DFT results

3C-carborundum [F-43m], substitutional Al on the Si site adjacent to a C monovacancy, 3C polytype, charge 0, spin 1/2, about Cs symmetry, nucleus: C with 4 Si at 1.87 to 1.89 Å, 1.87 Å from the atom with the most spin, mean of 2 alike by DFT-HSE06 -> principal ¹³C hyperfine value (smallest in size) 14.7 MHz, principal ¹³C hyperfine value (middle in size) 14.9 MHz, principal ¹³C hyperfine value (largest in size) 28.1 MHz, core-polarization part of the isotropic ¹³C hyperfine coupling -3.92 MHz
C [Fd-3m], Nb on C's site, charge -1, spin 1, about Td symmetry, nucleus: C with 4 C at 1.52 to 1.54 Å, 5.07 Å from the atom with the most spin, mean of 12 alike by DFT-HSE06 -> principal ¹³C hyperfine value (smallest in size) 1.23 MHz, principal ¹³C hyperfine value (middle in size) 1.30 MHz, principal ¹³C hyperfine value (largest in size) 1.57 MHz, core-polarization part of the isotropic ¹³C hyperfine coupling 0.05 MHz